DFT results

Q: What does vdW-DF-cx give for CaY2Ta2O9 [I4/mmm] (at 4 GPa)?
A: The hole mass (harmonic mean over directions) is 1.849 m_e.

Task: estimate the GFN1-xTB (tight binding) result for monoclinic HfTi3O8 [C2/m, no. 12] (+1.5% shear strain between [100] and [010]).
Answer: hole mass (harmonic mean over directions) 0.843 m_e, energy relative to the unstrained cell 0.636 meV/atom and shear stress 1.396 GPa

Task: estimate the DFT (r2SCAN) result for h-boron nitride [P63/mmc, no. 194] (+2% uniaxial strain along [11-20], other dimensions held) (remark: doubtful).
Answer: hole mass (harmonic mean over directions) 1.084 m_e

Q: What does DFT (PBE) give for CrNbO4 [Cmcm] (remark: not the ground state; doubtful)?
A: The hole mass (harmonic mean over directions) is 2.330 m_e.

Q: What does revTPSS give for orthorhombic KLaTi2O6 [Amm2, no. 38] (+3.38% shear strain between [100] and [001]) (remark: doubtful)?
A: The hole mass (harmonic mean over directions) is 1.259 m_e.

Q: What does GLLB-SC give for monoclinic Ge2Bi2Te5 [Cm, no. 8]?
A: The hole mass (harmonic mean over directions) is 0.277 m_e.

Q: What does PBEsol+D3 give for orthorhombic Si2GeO6 [C222, no. 21] (remark: doubtful)?
A: The hole mass (harmonic mean over directions) is 2.586 m_e.

Q: What does optB88-vdW give for rhombohedral PbCd3Te4 [R3m, no. 160]?
A: The hole mass (harmonic mean over directions) is 0.550 m_e.

Task: estimate the PBE+D3(BJ) result for trigonal In3GaTe2Se2 [P3m1, no. 156] (remark: doubtful: the gap is so narrow that the bands may be inverted).
Answer: hole mass (harmonic mean over directions) 0.079 m_e

Q: What does DFT-LDA give for monoclinic Sn3CdO4 [C2/m, no. 12] (remark: doubtful: it relaxed to a cell whose proportions differ from the given one's by over 8%)?
A: The hole mass (harmonic mean over directions) is 0.636 m_e.

Task: estimate the DFT (PBE) result for rhombohedral InAl3As4 [R3m, no. 160] (+1.6% biaxial strain in the (0001) plane, other dimensions held).
Answer: hole mass (harmonic mean over directions) 0.157 m_e, energy relative to the unstrained cell 5.809 meV/atom and mean in-plane stress, positive in tension 2.268 GPa

Q: What does DFT-LDA give for CdMnSeTe [Cm] (remark: doubtful)?
A: The hole mass (harmonic mean over directions) is 0.426 m_e.